Calculated properties

monoclinic zirconia, complex of the fluorine interstitial and the hydrogen interstitial (F_i–H_i), charge -1, spin 1/2, about C1 symmetry, nucleus: Zr with 7 O at 2.06 to 2.28 Å, 3.34 Å from the atom with the most spin | DFT-HSE06 (remark: not checked against measurements; this charge is never the stable one) | ⁹¹Zr nuclear quadrupole coupling constant (NQCC): -21.2 MHz | asymmetry parameter of the electric-field-gradient (EFG) tensor: 0.13